With r²SCAN+rVV10, we obtain for an isolated Mo atom on unsupported graphene with a divacancy whose rim has 4 C sites occupied by N (at the saddle point for penetration through the sheet) (remark: the spin state depends on the k-mesh) a Hirshfeld magnetic moment of Mo of 3.06 Bohr magnetons and a total magnetization of 3.99 Bohr magnetons.
Calculations on the model's only Si atom bonded to four Mo and two O in the amorphous SiO2 in a stack of amorphous SiO2 between Mo(110) electrodes with 1.8 more O per nm² with PBEsol on r²SCAN geometries (remark: atoms' shifts narrowly missed their lab check; one small model of the interface; the stack has a lower, rebuilt form; the shift's zero is unsure by a few tenths of an eV; the frozen core made Si's shifts 12% too large in test molecules) yield an initial-state Si 2p binding-energy shift (relative to the mean line 3 to 5.5 Å from the metal in the amorphous SiO2) of -0.88 eV.
Calculations on missing O atom near the interface of amorphous HfO<sub>2</sub> with amorphous SiO<sub>2</sub> (3.1 Å from interface 1 in a-SiO<sub>2</sub>, coordinated by 2 Si) with HISS (remark: one site in one model; a metastable level in HSE06; the same calculation in HSE06 missed its lab check) yield a defect level (+2/+1) above E<sub>V</sub> of a-HfO<sub>2</sub> of 3.92 eV and a defect level (+1/0) above E<sub>V</sub> of a-HfO<sub>2</sub> of 2.84 eV.
Calculations on an O atom (bonded to 1 In, 1 Ga and 1 Zn; 3.62 Å from the defect) at interstitial H (charge -1; as H on metal; nearest metals Ga at 1.6 Å, Ga at 2.3 Å, Zn at 2.6 Å, Zn at 3.1 Å and Zn at 3.3 Å) in a-InGaZnO (In:Ga:Zn = 1:3:6) with DFT (r2SCAN) (remark: such values missed their lab check; a learned potential made the glass; usually not the lowest form at this charge) yield a NQCC C_Q for ¹⁷O of 5.18 MHz and a quadrupolar asymmetry parameter η<sub>Q</sub> of 0.52.
Calculations on the etch step (*CH2)2(*O)SiF + H(g) → (*CH2)(*O)SiF• + *CH3 (H• breaking the Si-C back bond, from the C side; CH2 in place of two of the site's O neighbours) on α-cristobalite SiO<sub>2</sub>(101) with 4.9 Q3 silanols per nm² (1.63 nm² supercell) with rev-vdW-DF2//r²SCAN+rVV10 (remark: r2SCAN+rVV10 missed its lab check on barriers; semilocal DFT tends to lower or remove radicals' barriers) yield an E(TS) − E(adsorbed state) of 1.02 eV, an energy of the transition state relative to the isolated reactants of 0.96 eV and an overall barrier (largest rise from any state to a later one) of 1.02 eV.
Calculations on the Y–vacancy complex (Y<sub>Al</sub>–v<sub>Al</sub>) in wurtzite AlN in P6<sub>3</sub>mc (net spin moment: 2 μB for charge +1, 3 μB for charge 0, metastable defect configuration for charge 0) with hybrid DFT (HSE06) (remark: the same atoms are lower as another defect; a lower electronic state was found; such barriers missed their lab check, and real ones can be far lower) yield a Marcus activation energy for electron capture by the defect in charge state +1 of 0.24 eV and a Marcus barrier for valence-band hole capture by the 0 charge state of 0.96 eV.
Calculations on the IrAl film grown by thermal ALD from successive IrF<sub>6</sub>, AlI<sub>3</sub> and H<sub>2</sub> exposures, in that order, on Al/Ir-terminated IrAl(110) (doses: 10 Pa for 2 s then 100 Pa for 10 s then 100 Pa for 10 s, with 5 s purges) with a mean-field microkinetic model on optB88-vdW//rev-vdW-DF2 (worse than guessing on published processes) (remark: this model missed its lab check; saturation is unsure, as dense layers rebuild the surface; self-limited growth, off the film's composition; the amount may depend on the film's assumed reach) yield a net growth per cycle (GPC) of Al at 400 °C of 2.3 atoms/nm² and a net growth per cycle (GPC) of Ir at 400 °C of 3.6 atoms/nm².
With transition-state theory on PBEsol with r²SCAN+rVV10's prefactor, we obtain for an isolated Ir adatom at an Mg-alloyed B-type step edge on Ir(111) (Mg in alternate edge sites) (remark: the same calculation in r2SCAN+rVV10 missed its lab check on barriers; the adatom is metastable, as it's lower once it enters or rearranges the surface; the added element's arrangement is assumed) a k<sub>terrace</sub> per path for hopping (T = 25 °C) of 57000 s⁻¹, a k<sub>terrace</sub> per path for hopping (T = 100 °C) of 1.9e+06 s⁻¹, a k<sub>terrace</sub> per path for hopping (T = 250 °C) of 1.1e+08 s⁻¹ and a k<sub>terrace</sub> per path for hopping (T = 400 °C) of 9.8e+08 s⁻¹.
Calculations on the reaction C5H7O2* + H2O → Hacac + OH* at a full inhibitor layer of acetylacetone (enol) (bound by Hacac + OH* → C5H7O2* + H2O; 2.8 per nm²) on OH-covered wurtzite CoO(0001) (5.7 bridging OH/nm²) as a model for the native oxide on Co (1.40 nm² surface unit cell, gas-phase pressure of 10 Pa) with transition-state theory on HSE06-D3(BJ)//r²SCAN+rVV10 (remark: r2SCAN+rVV10 missed its lab check on layers' densities and losses; a higher saddle may lie on the way; a lower path may exist; includes a rearrangement of the surface; the saddle may be that of another motion) yield a log10(r<sub>net</sub> / s⁻¹) per site at 150 °C, competing reactions neglected of -8.0, a log10(r<sub>net</sub> / s⁻¹) per site at 250 °C, competing reactions neglected of -6.2, a log10(r<sub>net</sub> / s⁻¹) per site at 350 °C, competing reactions neglected of -5.0 and a log10(r<sub>net</sub> / s⁻¹) per site at 450 °C, competing reactions neglected of -4.2.
Calculations on an isolated neutral Cr–La atom pair (lowest unrestricted SCF solution located) with scalar-relativistic ωB97M-V (remark: unlike r2SCAN's) yield an excess of α over β electrons at an interatomic distance of 0.4 Å of 3 and an excess of α over β electrons at an interatomic distance of 1.6 Å of 3.
With ωB97M-V//ωB97X-D3(BJ), we obtain for the gas-phase dissociative ionization e⁻ + SnH2(tBu) → SnH(tBu) + H⁺ + 2 e⁻ (remark: not checked against measurements) a thermochemical threshold at 0 K of 15.52 eV.
Calculations on perovskite PrScO3 (stress-free, space group Pnma, pseudocubic axes a ≤ b ≤ c, single domain at 0 K and fixed strain) with r²SCAN+rVV10 with its own Born charges and ε∞ yield a static dielectric tensor component ε<sub>aa</sub> of 23.2, a static dielectric constant along b of 23.4 and a static permittivity parallel to the c axis of 23.4.